## ZnPt5As (100) surface [P4/mmm], outermost layer Pt3As, subsurface Pt2Zn
r²SCAN results
WF: 5.2 eV

## In2Y4O (103) surface [I4/mmm], outermost layer In, subsurface 3 Y
r²SCAN results
WF: 3.7 eV

## Pt5Co3 (010) surface [Cmmm], outermost layer CoPt3, subsurface Co2Pt2
r²SCAN results
WF: 5.2 eV

## Pt3FeV2 (001) surface [Cmmm], outermost layer V2Fe, subsurface 3 Pt
r²SCAN results
WF: 4.6 eV

## WC-type RuB (10-10) surface, outermost layer B, subsurface Ru
r²SCAN results
WF: 5.0 eV

## Co20Mn3B6 (100) surface [Fm-3m], outermost layer 4 Co, subsurface 4 Co and MnCo4B4
r²SCAN results
WF: 4.6 eV

## Pt3Ni (100) surface [P4/mmm], outermost layer half a layer of NiPt, subsurface 2 Pt
r²SCAN results
WF: 5.1 eV

## Ru5Al4Ge [P4/mmm], (001) surface, ending in half a plane of Ge over Ru
r²SCAN results
WF: 5.0 eV

## AgSmSi (10-10) surface [P-62m], outermost layer Ag, subsurface Si
r²SCAN results
WF: 3.9 eV

## Al24Pt9Er4 (100) surface [P-1], outermost layer Al, subsurface ErPt3Al7
r²SCAN results
WF: 4.4 eV

## W2La2Si2C (20-1) surface [C2/m], outermost layer C, subsurface La
r²SCAN results
WF: 3.1 eV

## TiNiIrPt [Pmmm], (001) surface, ending in TiIr over NiPt
r²SCAN results
WF: 5.1 eV